DFT results

TPSS gives tetragonal SiS2 a theoretical largest spacing between adjacent energy levels near the Fermi level of 3.328 eV and a theoretical HOMO-LUMO energy gap ΔE_HL of 3.328 eV.